Computed values

We ran DFT-r2SCAN on the neutral C_Mo defect in C2MoSi in R3m (28-atom simulation cell) (remark: doubtful: the average over energy may be far from the value at the Fermi level itself, and can even change the other way) and found that its density of states within about 0.4 eV of the Fermi level is 0.391 states/eV per atom.